Simulation summary

r²SCAN run on tetragonal HfZrN2(1 1 0) slab in #123, slab: large finished: meta-GGA (r2SCAN) adsorption energy for *O = -1.44 eV
r²SCAN run on tetragonal ZrMoN(0 0 1) slab in #129, slab: large finished: meta-GGA (r2SCAN) adsorption energy for *O = 0.38 eV, energy of adsorption of OH (r²SCAN meta-GGA) = -0.82 eV, difference in adsorption energy (O minus OH) at the r2SCAN level = 1.20 eV
r²SCAN run on hexagonal ZrFe3Ge2(0001) slab in #191, slab: large finished: meta-GGA (r2SCAN) adsorption energy for *O = -0.65 eV
r²SCAN run on Mn5Ge3 in P63/mcm, (10-12) surface finished: meta-GGA (r2SCAN) adsorption energy for *O = -0.59 eV, meta-GGA (r2SCAN) adsorption energy for *N = -0.08 eV, E_ads(N) − E_ads(O) (r2SCAN) = 0.509 eV